DFT results

- CsSrHF2 in No. 123: r2SCAN shifted to the HSE06 gap real part of the refractive index at 589 nm with the electric field perpendicular to c 1.59, index of refraction along c at a wavelength of 589 nm 1.58
- Cs2Gd2SeS3 in P3m1: r2SCAN+rVV10 shifted to the HSE06 gap real part of the refractive index at 589 nm with the electric field perpendicular to c 2.39, index of refraction along c at a wavelength of 589 nm 2.30